- Sr3GeO (Imma): r2SCAN+rVV10 calculated bandgap energy 0.40 eV
- WMoRu6 (P-6m2): HSE06 calculated bandgap energy 0.00 eV
- Ba2ZnF6 (Cmce): HSE06 calculated bandgap energy 7.42 eV
- PdIn3Sn (C2/m): r2SCAN calculated bandgap energy 0.00 eV
- ZnIn2GeN4 (I-42m): GW (G0W0@r2SCAN) calculated bandgap energy 1.52 eV
- Pt2SnSi (Pmmn): HSE06 calculated bandgap energy 0.00 eV
- Cu6AuAl (P-6m2): r2SCAN calculated bandgap energy 0.00 eV
- BaSrZn2Ge2 (P-3m1): HSE06 calculated bandgap energy 0.00 eV
- RbGdTe2 (R-3m): HSE06 calculated bandgap energy 1.98 eV
- NaSr2AlAs3 (C2/m): HSE06 calculated bandgap energy 0.62 eV
- CsTl2HCl4 (Fmm2): HSE06 calculated bandgap energy 2.80 eV
- Ce3N2Te2 (C2/m): HSE06 calculated bandgap energy 1.25 eV
- ZnAuTe2 (I-42d): HSE06 calculated bandgap energy 0.00 eV
- Bi3SCl7 (P3m1): HSE06 calculated bandgap energy 3.34 eV
- LaPt4CuGa2 (R-3m): r2SCAN calculated bandgap energy 0.00 eV
- CuNiCoS4 (Imma): HSE06 calculated bandgap energy 0.00 eV